TaPt2Se5Te (space group Cm, no. 8), S on the Te site, 1 in 6 by rev-vdW-DF2 (remark: doubtful: the cells may differ in a second way, such as a distortion that only some of them made, so their differences needn't come from the stated change) → density of states within about 0.4 eV of the Fermi level 0.248 states/eV per atom
BaInP (space group Pnma), (100) surface, 15.2 Å film by r2SCAN → density of states within about 0.2 eV of the Fermi level 0.390 states/eV per atom
Ta2WCN2 (space group P3m1, no. 156), neutral vacancy on the N sublattice (next to 3 Ta and 3 W), 24-atom cell by r²SCAN+rVV10 → density of states within about 0.4 eV of the Fermi level 0.283 states/eV per atom
Mg3RhCu2(110) surface (space group P4/mmm, no. 123), 6.6 Å film by HSE06 → calculated band gap 0.0 eV
NbMoSe4 (space group R3m), neutral Nb interstitial, 24-atom cell by LDA (remark: doubtful: the average over energy may be far from the value at the Fermi level itself, and can even change the other way) → density of states within about 0.4 eV of the Fermi level 0.444 states/eV per atom
IrNi6CuAg4 (space group Imm2) by PET-OMat-S (machine-learned potential) → bulk modulus 152 GPa
Ti3TaGe2Si6 (space group C222, no. 21), neutral vacancy on the Ti sublattice (next to 4 Ge and 6 Si), 48-atom cell, from the pure elements by r²SCAN+D3(BJ)-ATM+SOC → formation energy 3.7 eV
LaYTa2O8 (space group C2, no. 5) by r2SCAN → lattice constant a 7.118 Å, lattice constant b 11.21 Å, lattice constant c 5.115 Å
Pb7Se4Te3 (space group Cm), S substituting for Se (site 4 of 4), 1 in 12 by LC-ωPBE → calculated widest gap near the Fermi level 4.397 eV, calculated gap between filled and empty levels 4.397 eV
ε-InSe, Cr on the In site (site 1 of 2), 25% Cr by rVV10 (remark: doubtful: the moment doesn't fit the electron count, so bands are partly filled on this k-mesh) → net spin moment of the cell 3.172 μB, largest spin moment on one atom 3.055 μB
MgYGe (space group I4/mmm, no. 139), Al on the Ge site, 1 in 10 by r²SCAN+SOC (remark: doubtful: it includes the strain energy of another functional's geometry) → substitution energy 1.6 eV
D022 NbAl3 (space group I4/mmm, no. 139), Zn on the Nb site, 1 in 9 by SCAN+rVV10 → density of states within about 0.4 eV of the Fermi level 0.208 states/eV per atom
SrCaZnP2(100) surface (space group Cmc21, no. 36), 8.2 Å film by MACE-MPA-0+D3(BJ) (machine-learned potential) → surface energy 1.2 J/m²
Ga3Al2P4Sb(010) surface (space group Cm, no. 8), 5.9 Å film by r2SCAN → electron affinity 4.9 eV
Zr2CuS4 (space group I41/amd, no. 141) by PBEsol → density of states within about 0.4 eV of the Fermi level 0.373 states/eV per atom
FrK2F3 (space group P-3m1), Ba substituting for Fr, 1 in 9 by PBEsol0 → largest spin moment on one atom 0.015 μB